Q: What does HSE06@PBE give for HgZnPI (Pmm2) (+1% biaxial strain in the (001) plane)?
A: The calculated minimum vertical band gap is 2.087 eV.

Task: estimate the PBEsol result for Sc2Ti2O7 (Fd-3m).
Answer: frequency of the lowest Γ-point optical mode (negative values denote imaginary frequencies) -123.4 cm^-1, average electronic part of the relative permittivity 6.625, mean long-wavelength refractive index 2.574 and linear birefringence (e-ray index minus o-ray index) 0.000